r²SCAN predicts that tetragonal Sn$_{3}$CuPt$_{4}$Ba$_{2}$ [P$\bar{4}$m2] has a density of states at the Fermi energy including spin-orbit interaction of 0.52 per eV per atom.
r²SCAN predicts that orthorhombic Au$_{3}$Pd$_{2}$Mg$_{3}$ [Pmmm] has a density of states at the Fermi energy including spin-orbit interaction of 0.33 per eV per atom.
r²SCAN gives orthorhombic PtNi$_{5}$Ti$_{2}$ [Pbam] a density of states at the Fermi energy including spin-orbit interaction of 0.16 per eV per atom and a binding energy per atom relative to free atoms (SOC included) of 5.21 eV/atom.
r²SCAN predicts that tetragonal Al$_{2}$PtRhNi$_{2}$Ti$_{2}$ [P$\bar{4}$m2] has a density of states at the Fermi energy including spin-orbit interaction of 0.36 per eV per atom and a binding energy per atom relative to free atoms (SOC included) of 5.33 eV/atom.
r²SCAN gives tetragonal Ni$_{9}$TaY$_{2}$ [P4/mmm] a density of states at the Fermi energy including spin-orbit interaction of 0.23 per eV per atom and a binding energy per atom relative to free atoms (SOC included) of 4.96 eV/atom.
r²SCAN predicts that cubic BiPd$_{4}$Sr [F$\bar{4}$3m] has a density of states at the Fermi energy including spin-orbit interaction of 0.75 per eV per atom.
r²SCAN predicts that half-Heusler PbAuDy has a density of states at the Fermi energy including spin-orbit interaction of 0.06 per eV per atom.
r2SCAN+rVV10 gives hexagonal Au$_{2}$Sr$_{2}$SbAs [P$\bar{6}$m2] a density of states at the Fermi energy including spin-orbit interaction of 0.05 per eV per atom.